We ran r²SCAN on monoclinic Cu2BaGe2 in C2/m and found that its atomic volume is 21.7 Å³ per atom.